{"formula": "MoSTe", "sg": "P63mc", "xc": "r²SCAN+rVV10", "E_form [eV per atom]": -0.62}
{"formula": "KInS", "sg": "Cmcm", "xc": "PET-MAD-S 1.6 (machine-learned potential)", "E_form [eV per atom]": -1.01}
{"formula": "GaAl2B2Sb5", "sg": "R3m", "xc": "DFT-PBEsol", "E_form [eV per atom]": 0.25}
{"formula": "LaAlC", "sg": "Cmcm", "xc": "r²SCAN+SOC", "remark": "doubtful: it includes the strain energy of another functional's geometry", "E_form [eV per atom]": -0.37}
{"formula": "anti-La2O3-type Mg3N2", "experiment": "Mg3N2 (cubic, Ia-3): formation enthalpy -461 kJ/mol", "xc": "RPA@r²SCAN", "E_form [eV per atom]": -0.80}
{"formula": "TiWPt2Al4", "sg": "Pmm2", "xc": "optB88-vdW", "remark": "doubtful: it includes the strain energy of another functional's geometry", "E_form [eV per atom]": -0.49}
{"formula": "Cs3RbO8", "sg": "C2", "xc": "OFR2", "remark": "doubtful: it includes the strain energy of another functional's geometry", "E_form [eV per atom]": -0.86}
{"formula": "LaCu2Si", "sg": "Cmcm", "xc": "vdW-DF3-opt2", "E_form [eV per atom]": -0.37}
{"formula": "BiInSb2Te6", "sg": "C2", "case": "C2 order with 54% unlike pairs", "xc": "PET-OMAD-S (machine-learned potential)", "E_form [eV per atom]": -0.11}
{"formula": "Cd2Pb3O8", "sg": "C2/m", "xc": "SCAN+rVV10", "remark": "doubtful: it includes the strain energy of another functional's geometry", "E_form [eV per atom]": -1.04}
{"formula": "Mg6S5Te", "sg": "R3", "xc": "DFT-PBEsol", "E_form [eV per atom]": -1.30}
{"formula": "Ti3Te4", "sg": "P63/m", "xc": "rMS-RPBEl", "remark": "doubtful: it includes the strain energy of another functional's geometry", "E_form [eV per atom]": -0.78}
{"formula": "Ta3W3Mo2", "sg": "Immm", "xc": "DFT-HSE06", "E_form [eV per atom]": -0.13}
{"formula": "NiAg2Cu2Ir2", "sg": "P1", "case": "P1 order with 68% unlike pairs", "xc": "r²SCAN+rVV10", "remark": "doubtful: it includes the strain energy of another functional's geometry", "E_form [eV per atom]": 0.34}
{"formula": "Au2Ga2S3Te", "sg": "C2", "xc": "DFT-r2SCAN", "E_form [eV per atom]": -0.41}
{"formula": "La2Y3ScS9", "sg": "P3m1", "xc": "DFT-PBEsol", "E_form [eV per atom]": -2.03}
{"formula": "WCo12", "sg": "Im-3", "xc": "optB88-vdW", "remark": "doubtful: it includes the strain energy of another functional's geometry", "E_form [eV per atom]": 0.22}
{"formula": "Co4Mn3", "sg": "R-3m", "xc": "DFT-r2SCAN", "E_form [eV per atom]": 0.45}
{"formula": "NaIBr2", "sg": "R-3m", "xc": "DFT-r2SCAN", "E_form [eV per atom]": -1.06}
{"formula": "Bi2Os2O7", "sg": "Fd-3m", "xc": "mBEEF", "remark": "doubtful: it includes the strain energy of another functional's geometry", "E_form [eV per atom]": -1.01}
{"formula": "Cu2GeP2", "sg": "I-42d", "xc": "PET-OMAD-S (machine-learned potential)", "E_form [eV per atom]": 0.00}
{"formula": "BiNiO3", "sg": "R-3c", "xc": "TM", "remark": "doubtful: it includes the strain energy of another functional's geometry", "E_form [eV per atom]": -1.12}
{"formula": "Hg2Zn3S5", "sg": "R3m", "xc": "PET-OMAD-S (machine-learned potential)", "E_form [eV per atom]": -0.54}
{"formula": "BaYCu2Pb2", "sg": "P-3m1", "xc": "DFT-HSE06", "remark": "doubtful: it includes the strain energy of another functional's geometry", "E_form [eV per atom]": -0.50}
{"formula": "Nb2Ru3IrCo2", "sg": "Pmm2", "xc": "SevenNet-0 (machine-learned potential)", "E_form [eV per atom]": -0.18}
{"formula": "Pb2Sn2MgSe5", "sg": "R3m", "xc": "DFT-r2SCAN", "E_form [eV per atom]": -0.69}
{"formula": "TaSi3CGe3", "sg": "P3m1", "xc": "PET-OMAD-S (machine-learned potential)", "E_form [eV per atom]": 0.19}
{"formula": "Pt5AgSi", "sg": "P4/mmm", "xc": "PET-OMat-S (machine-learned potential)", "E_form [eV per atom]": -0.29}
{"formula": "Li3VSSe3", "sg": "R3m", "xc": "DFT-r2SCAN", "E_form [eV per atom]": -1.16}
{"formula": "TaW3Se6Te2", "sg": "P-6m2", "xc": "HSE06+D3(BJ)", "remark": "doubtful: it includes the strain energy of another functional's geometry", "E_form [eV per atom]": -0.51}
{"formula": "Y5CoHg4", "sg": "P4/mmm", "xc": "PET-OMat-S (machine-learned potential)", "E_form [eV per atom]": -0.43}
{"formula": "Hf3Zr3PtPd", "sg": "R3", "xc": "RPA@r²SCAN", "E_form [eV per atom]": -0.39}